First-principles data

formula; system; method; remark; ΔE_TS relative to the clean surface (gas-phase reference for both) [eV]
the reaction HCOOH* → HCOO* + H* on Ir(111) precovered with 1.2 (EtCp) per nm²; 1.61 nm² cell; RPBE//rev-vdW-DF2; the clean surface's cell may differ in width; 0.00